Formula & Symmetry & Case & Functional & Remark & Result \\
\hline
Sr$_{3}$Pt & P6$_{3}$22, #182 & - & r2SCAN+rVV10 & doubtful: the average over energy may be far from the value at the Fermi level itself, and can even change the other way & density of states within about 0.4 eV of the Fermi level 0.622 states/eV per atom \\
LaNiBi & P63/mmc & P substituting for Bi, 1 in 12 & PBEsol & doubtful: the cells may differ in a second way, such as a distortion that only some of them made, so their differences needn't come from the stated change & density of states within about 0.4 eV of the Fermi level 0.590 states/eV per atom \\
Nb2Mo6CN7 & P3m1 & - & AM05 & - & density of states within about 0.4 eV of the Fermi level 0.325 states/eV per atom \\
Ru$_{2}$RhCo$_{5}$ & P3m1, #156 & - & HISS & - & density of states within about 0.4 eV of the Fermi level 0.351 states/eV per atom; spin polarisation near the Fermi level -19.36 %; largest spin moment on one atom 2.345 μB \\
TaRhCo2 & P4/mmm & Ni substituting for Rh, 12.5% Ni & PBEsol & - & density of states within about 0.4 eV of the Fermi level 0.943 states/eV per atom \\
A15 Ti$_{3}$Ir & - & - & LDA & - & density of states within about 0.4 eV of the Fermi level 1.361 states/eV per atom \\
IrIn8O8 & I4/mmm & Ge substituting for In (site 2 of 2), 1 in 16 & PBEsol & - & density of states within about 0.4 eV of the Fermi level 0.264 states/eV per atom; net spin moment of the cell 0.000 μB; largest spin moment on one atom 0.000 μB \\
V$_{5}$MoFe$_{2}$ & I4/mmm, #139 & - & AM05 & - & density of states within about 0.4 eV of the Fermi level 0.840 states/eV per atom \\